Computed values

formula; symmetry; case; theory; remark; result
CaAg6Ga4; P-6m2; -; DFT-r2SCAN; -; density of states within about 0.4 eV of the Fermi level 0.329 states/eV per atom
dibarium germanate; Ama2; -; SevenNet-0 (machine-learned potential); -; energy of formation -2.47 eV per atom
Sc₂GaAlN₄; Cm; Zn on the Al site, 1 in 4; vdW-DF-cx; -; "calculated widest gap near the Fermi level 2.001 eV; calculated gap between filled and empty levels 0.000 eV"
NbV5IrAu; Pmm2; -; DFT-r2SCAN; -; "density of states within about 0.4 eV of the Fermi level 1.025 states/eV per atom; shear modulus (Hill average) 101.0 GPa; Young's modulus (Hill average) 263.5 GPa; energy of mixing from V6IrAu and Nb6IrAu in the Pm-3 structure 34.69 meV/atom; Poisson's ratio (Hill average) 0.304; longitudinal speed of sound in a polycrystal 5.822 km/s"
TaIrGe; F-43m; -; SG4; -; mean electron mass 0.27 electron masses
CdHgTe2; P21/c; sheet, 2 layers; HSE06+D3(BJ); -; calculated band gap 1.49 eV
Zr₅Cu₃; P4/mmm; neutral Zr vacancy (site 1 of 3), 32-atom cell; HSEsol; -; density of states within about 0.4 eV of the Fermi level 0.638 states/eV per atom
Nb₂RuTe₄; C2/m; (110) facet, 10.6 Å film; GAM; doubtful: it includes the strain energy of another functional's geometry; surface energy 0.35 J/m²